Computed values

F-for-O substitution in amorphous In-Ga oxide with 1 In to every 1 Ga, original O-site coordination: 1 Ga + 2 In at 1.83, 2.09 and 2.10 Å, respectively by HSE06 (relaxed in HSE06) (remark: a learned potential made the glass; not checked against measurements; one site in one model; includes a lasting rearrangement of the glass) -> energy of the oxygen vacancy filling reaction with half a molecule of F2 (defect charge +2 unfilled and +1 filled, Fermi level at the conduction band minimum, negative if favoured) -4.30 eV
cubic SrTiO3 (Pm-3m), Pd on Sr's site by r²SCAN -> nearest-neighbour distance d_NN of Pd (neighbour: O), charge -1 2.25 Å, Pd displacement from the ideal lattice site, charge state -1 0.50 Å
cubic niobium carbide (Fm-3m), magnesium diffusing by the vacancy mechanism, substitutional on the Nb site, paired with V_Nb by r²SCAN -> Bader charge of Mg in the lowest-energy configuration 1.70 e, local magnetic moment on Mg in the most stable configuration 0 μB, relaxation volume in the lowest-energy state -3.3 Å3, nearest magnesium-carbon separation in the lowest-energy state 2.27 Å
Si2H6 adsorbate on the clean (110) face of rutile-structured TiO2, coverage 0.87 per nm², reacted: split into 2 × SiH3 (on O), 1 Si-Si bond opened by r²SCAN+rVV10 (remark: not checked against measurements; electrons probably enter the slab's conduction band, so it's sensitive to the cell and method; depends on the slab's thickness; other products may be lower) -> reactive chemisorption energy, gas-phase reference (negative = exothermic) -2.58 eV
single H atom bound to the Si-terminated tetragonal WSi2(112) slab already carrying 16.9 F adatoms per nm², in-plane cell area 1.24 nm² by r²SCAN+rVV10//rev-vdW-DF2 (remark: the same calculation in rev-vdW-DF2 missed its lab check on clean surfaces; the surface itself rearranges; the layer rearranges into a lower form than its reference; the layer has a lower arrangement that the search missed; may include a further rebuilding of the surface) -> reaction energy of formation from gaseous H2 -0.45 eV, change in adsorption energy relative to the clean surface (positive = weaker binding) 0.23 eV
hydroxylated wurtzite ZnO(0001), with 5.6 bridging OH per nm², C atom (in C3H7O; bonded to 3 H and C; one of 2 alike) of reacted iPrOH (split into C3H7O (on Zn) and H (on O)), coverage 0.92 per nm² by r²SCAN+rVV10 (remark: the slab has an unscreened polarization field; other products may be lower) -> shortest C-H bond distance 1.09 Å, longest C-H bond distance 1.10 Å, length of the C–C bond 1.53 Å, z coordinate relative to the highest non-hydrogen atom of the slab without adsorbate 1.8 Å
NiSi (MnP-type), (111) twin boundary, Ti on Ni site, Γ = 1/1.14 atoms/nm² by r²SCAN (remark: not checked against measurements; may depend strongly on the coverage; the cut leaves faces that lie above the crystal's plain ones) -> Rice-Wang strengthening energy per solute atom (positive = strengthening, negative = embrittling), solute left at its as-cleaved site 0.41 eV, change in work of separation per unit area (solute left in its as-cleaved position) 0.06 J/m2, segregation energy at the free surface without solute redistribution after cleavage, zero at a substitutional site in bulk NiSi (negative = segregates) -1.10 eV
hexagonal rhenium (P6_3/mmc), freestanding 0.89-nm-thick (0001)-oriented thin film, 4-layer slab by PBEsol on rescaled r²SCAN geometries (remark: this method missed its lab check on elements' work functions) -> Φ 5.17 eV